DFT results

Mg<sub>3</sub>ZrAu<sub>4</sub> in #123 by r2SCAN (remark: metallic, and in good metals electrons carry most of the heat) -> Pugh's ratio B/G 2.75, longitudinal speed of sound 3.70 km/s, transverse speed of sound 1.83 km/s, average acoustic velocity 2.05 km/s, T<sub>Debye</sub> 233 K, κ<sub>ph</sub>,min 0.59 W/m·K
AcBiSnO<sub>6</sub> in #163 by r2SCAN -> Pugh's ratio B/G 2.51, longitudinal speed of sound 4.94 km/s, transverse speed of sound 2.52 km/s, average acoustic velocity 2.82 km/s, T<sub>Debye</sub> 335 K, κ<sub>ph</sub>,min 0.88 W/m·K
ZnAl<sub>2</sub> in #164 by r2SCAN (remark: metallic, and in good metals electrons carry most of the heat) -> Pugh's ratio B/G 3.03, longitudinal speed of sound 5.54 km/s, transverse speed of sound 2.65 km/s, average acoustic velocity 2.98 km/s, T<sub>Debye</sub> 356 K, κ<sub>ph</sub>,min 0.97 W/m·K
CaBi<sub>2</sub>Te<sub>4</sub> in #166 by r2SCAN+rVV10 -> Pugh's ratio B/G 1.67, longitudinal speed of sound 2.90 km/s, transverse speed of sound 1.67 km/s, average acoustic velocity 1.86 km/s, T<sub>Debye</sub> 170 K, κ<sub>ph</sub>,min 0.33 W/m·K
Ba<sub>6</sub>PdAg in #148 by r2SCAN (remark: metallic, and in good metals electrons carry most of the heat) -> Pugh's ratio B/G 1.97, longitudinal speed of sound 2.25 km/s, transverse speed of sound 1.24 km/s, average acoustic velocity 1.38 km/s, T<sub>Debye</sub> 109 K, κ<sub>ph</sub>,min 0.18 W/m·K
EuZnGe in P63/mmc by r2SCAN (remark: metallic, and in good metals electrons carry most of the heat) -> Pugh's ratio B/G 1.26, longitudinal speed of sound 4.04 km/s, transverse speed of sound 2.51 km/s, average acoustic velocity 2.76 km/s, T<sub>Debye</sub> 290 K, κ<sub>ph</sub>,min 0.63 W/m·K
Mg<sub>2</sub>ZnO<sub>3</sub> in #9 by r2SCAN -> Pugh's ratio B/G 2.82, longitudinal speed of sound 7.18 km/s, transverse speed of sound 3.53 km/s, average acoustic velocity 3.96 km/s, T<sub>Debye</sub> 517 K, κ<sub>ph</sub>,min 1.5 W/m·K
LiClO<sub>4</sub>·H<sub>2</sub>O in #15 by r2SCAN -> Pugh's ratio B/G 1.65, longitudinal speed of sound 4.80 km/s, transverse speed of sound 2.78 km/s, average acoustic velocity 3.08 km/s, T<sub>Debye</sub> 425 K, κ<sub>ph</sub>,min 1.2 W/m·K